Simulation summary

At the HSE06 ΔSCF on r2SCAN+rVV10 geometries level, an F atom (bonded to Hf of the surface) of reacted F2 (split into 2 × F (on Hf)) on amorphous HfO2 with 6.7 F per nm² (coverage 0.84 per nm²) (remark: not checked against measurements; one small patch, and a learned potential made the glass; the surface is metastable, as it has a lower form; other products may be lower) shows a core-level F 1s binding-energy shift (relative to F bonded to F in gaseous F2) of -7.67 eV.
According to RPBE, the Si vacancy on Si/W-terminated C11b WSi2(103) (ideal cut) (remark: the same calculation in r2SCAN missed its lab check on pure metals' adatoms; this ideal face wouldn't be stable in equilibrium) has a migration barrier (along [010]) of 0.74 eV and a migration barrier (across [010]) of 1.45 eV.